Computed values

Within PBEsol, SrLa2PbO6 (strontium lanthanum lead oxide) (R-3) is found to have an electron effective mass of 0.60 electron masses.
Al5P4Sb (I-4) was studied in LDA (remark: doubtful), where its electron effective mass equals 0.32 electron masses.
beryllium peroxide (Pa-3) was studied in TPSS, where its electron effective mass equals 1.64 electron masses.
Al3PAsSb (C222) was studied in PBEsol, where its electron effective mass equals 0.20 electron masses.